Computed values

* monoclinic hafnia, defect pair of N at the O position and a H interstitial, 3-fold Hf-coordinated O site, mean distance 2.08 Å, total magnetic moment 0 μB for q = +2 and 1 μB for q = +1: HISS (remark: a lower electronic state was found; one charge is never the lowest (negative U); the carrier changes its orbital on the way; one vibration describes it poorly; from an extrapolated curve; such barriers missed their lab check, and real ones can be far lower) electron capture barrier Eb (classical, CCD, initial charge state q = +2) 0.01 eV
* beta-silicon nitride [P63/m, #176], defect pair of B at the Si position and a H interstitial, total magnetic moment 1 μB for q = -1 and 0 μB for q = -2, metastable configuration at q = -1: hybrid DFT (HSE06) (remark: it has rearranged away from the named sites; one charge is never the lowest (negative U); the pair isn't bound at some charges; the carrier changes its orbital on the way; such barriers missed their lab check, and real ones can be far lower) electron capture barrier Eb (classical, CCD, initial charge state q = -1) 1.77 eV, electron capture barrier from Marcus theory (initial charge state -1) 2.05 eV, Marcus hole-capture barrier, q = -2 0.43 eV